Simulation summary

Crystal, System, Theory, Remark, Result
"initially bare anatase TiO2(101), after adsorbing 7.8 HCl per nm²", 1.16 nm² cell, r2SCAN+rVV10, -, "valence band edge of the top half of the slab, referenced to the vacuum level -8.14 eV; conduction band edge of the slab's upper half on the absolute (vacuum) scale -5.85 eV"
free-OH-terminated a-SiO₂ with 0.7 HF/nm² adsorbed (rearranged structure), 1.45 nm² cell, r2SCAN+rVV10, "a rebuilt layer, which a real surface needn't reach; one patch of a glass that a learned potential made", "valence band edge of the top half of the slab, referenced to the vacuum level -8.72 eV; conduction band edge of the slab's upper half on the absolute (vacuum) scale -2.35 eV"
"Br-substituted hydroxylated α-Al₂O₃(0001), initially 15.3 bridging OH per nm², with 10.2 per nm² of them replaced by Br", 1.37 nm² cell, HSE06//r2SCAN+rVV10, "a rebuilt layer, which a real surface needn't reach", "valence band edge of the top half of the slab, referenced to the vacuum level -7.99 eV; conduction band edge of the slab's upper half on the absolute (vacuum) scale -2.75 eV"
Cl/β-Si₃N₄(10-10) (9.1 adatoms per nm² on the initially bare surface), 1.32 nm² cell, HSE06//r2SCAN+rVV10, "a rebuilt layer, which a real surface needn't reach", "valence band edge of the top half of the slab, referenced to the vacuum level -6.23 eV; conduction band edge of the slab's upper half on the absolute (vacuum) scale -2.16 eV"
"silicon (111) surface, fully chlorine-terminated with one Cl per top Si atom, after adsorbing 5.2 Cl per nm²", 1.15 nm² cell, r2SCAN+rVV10, "a rebuilt layer, which a real surface needn't reach; this method missed its lab check on level shifts", "valence band edge of the top half of the slab, referenced to the vacuum level -6.20 eV; conduction band edge of the slab's upper half on the absolute (vacuum) scale -4.96 eV"
"hydroxylated monoclinic ZrO2(-111), with 4.5 bridging OH per nm², after replacing 1.5 OH per nm² by Cl", 1.33 nm² cell, HSE06//r2SCAN+rVV10, -, "valence band edge of the top half of the slab, referenced to the vacuum level -7.65 eV; conduction band edge of the slab's upper half on the absolute (vacuum) scale -2.31 eV"
hydroxylated MgO(111) with 6.6 of its 13.1 bridging OH groups per nm² replaced by Cl, 0.92 nm² cell, HSE06//r2SCAN+rVV10, -, "valence band edge of the top half of the slab, referenced to the vacuum level -7.29 eV"
"initially bare InP(110), after adsorbing 10.9 H per nm²", 1.47 nm² cell, r2SCAN+rVV10, "a rebuilt layer, which a real surface needn't reach; this method missed its lab check on level shifts", "valence band edge of the top half of the slab, referenced to the vacuum level -5.83 eV; conduction band edge of the slab's upper half on the absolute (vacuum) scale -3.50 eV"
"AlN(10-10), with one NH2 on each top Al and one H on each top N, after adsorbing 4.3 HCl per nm²", 0.93 nm² cell, HSE06//r2SCAN+rVV10, -, "valence band edge of the top half of the slab, referenced to the vacuum level -8.20 eV; conduction band edge of the slab's upper half on the absolute (vacuum) scale -3.37 eV"
a-HfO₂ (initially 6.7 OH/nm²) with 0.8 OH/nm² replaced by Br, 1.20 nm² cell, HSE06//r2SCAN+rVV10, one patch of a glass that a learned potential made, "valence band edge of the top half of the slab, referenced to the vacuum level -7.51 eV; conduction band edge of the slab's upper half on the absolute (vacuum) scale -1.71 eV"
"GaN(0001), with OH on three in four of the top Ga atoms and H2O on the rest, after adsorbing 1.9 HCl per nm²", 1.05 nm² cell, r2SCAN+rVV10, "a rebuilt layer, which a real surface needn't reach; the polar slab has an unscreened field; the starting surface has a lower form", "valence band edge of the top half of the slab, referenced to the vacuum level -7.15 eV; conduction band edge of the slab's upper half on the absolute (vacuum) scale -3.58 eV"
"hydroxylated bixbyite In2O3(111), with 3.4 bridging OH per nm², after adsorbing 2.3 HCl per nm²", 1.78 nm² cell, r2SCAN+rVV10, "a rebuilt layer, which a real surface needn't reach", "valence band edge of the top half of the slab, referenced to the vacuum level -6.84 eV; conduction band edge of the slab's upper half on the absolute (vacuum) scale -4.91 eV"
"HF-treated bixbyite Y₂O₃(111) (bare before treatment, 4.6 HF/nm² adsorbed)", 1.94 nm² cell, HSE06//r2SCAN+rVV10, "a rebuilt layer, which a real surface needn't reach", "valence band edge of the top half of the slab, referenced to the vacuum level -5.75 eV; conduction band edge of the slab's upper half on the absolute (vacuum) scale -0.95 eV"
"HBr adsorbed on clean Ge(100)-p(2×2) with tilted dimers, 6.3 molecules nm⁻²", 1.28 nm² cell, HSE06//r2SCAN+rVV10, "a rebuilt layer, which a real surface needn't reach; r2SCAN+rVV10 missed its lab check on level shifts", "valence band edge of the top half of the slab, referenced to the vacuum level -6.25 eV; conduction band edge of the slab's upper half on the absolute (vacuum) scale -4.37 eV"
adsorbate-free NiO(100), 1.38 nm² cell, r2SCAN+rVV10, -, "valence band edge of the top half of the slab, referenced to the vacuum level -4.80 eV; conduction band edge of the slab's upper half on the absolute (vacuum) scale -2.91 eV"
reconstructed hydroxylated hexagonal La₂O₃(0001) (OH-terminated) with 5.0 OH/nm² replaced by Br, 1.20 nm² cell, r2SCAN+rVV10, "a rebuilt layer, which a real surface needn't reach", "valence band edge of the top half of the slab, referenced to the vacuum level -7.00 eV; conduction band edge of the slab's upper half on the absolute (vacuum) scale -3.15 eV"
"hydroxylated (0001) surface of wurtzite ZnO with 5.6 nm⁻² bridging OH, after Cl-for-OH exchange of 0.9 nm⁻²", 1.08 nm² cell, r2SCAN+rVV10, "a rebuilt layer, which a real surface needn't reach; the polar slab has an unscreened field", "valence band edge of the top half of the slab, referenced to the vacuum level -4.97 eV; conduction band edge of the slab's upper half on the absolute (vacuum) scale -3.36 eV"
"a rearranged form of fluorinated β-Ga2O3(010), with terminal F and bridging F, after adsorbing 0.7 HF per nm²", 1.37 nm² cell, HSE06//r2SCAN+rVV10, "a rebuilt layer, which a real surface needn't reach", "valence band edge of the top half of the slab, referenced to the vacuum level -10.41 eV; conduction band edge of the slab's upper half on the absolute (vacuum) scale -5.73 eV"
"initially bare α-MoO3(010), after replacing 5.4 O per nm² by 2 F each", 1.29 nm² cell, r2SCAN+rVV10, "a rebuilt layer, which a real surface needn't reach; the slab may be too thin", "valence band edge of the top half of the slab, referenced to the vacuum level -9.33 eV; conduction band edge of the slab's upper half on the absolute (vacuum) scale -7.26 eV"
"dimerized Si₀.₅Ge₀.₅(100) (2×1) with one H at each end of every dimer, after O adsorption at an areal density of 0.8 atoms per nm²", 1.23 nm² cell, r2SCAN+rVV10, "a rebuilt layer, which a real surface needn't reach; one random arrangement of the alloy; this method missed its lab check on level shifts", "valence band edge of the top half of the slab, referenced to the vacuum level -5.12 eV; conduction band edge of the slab's upper half on the absolute (vacuum) scale -3.53 eV"